DFT results

Calculations on CsAuCl$_{2}$ (space group Cccm) with r2SCAN+rVV10 yield an energy above competing phases of 71 meV/atom.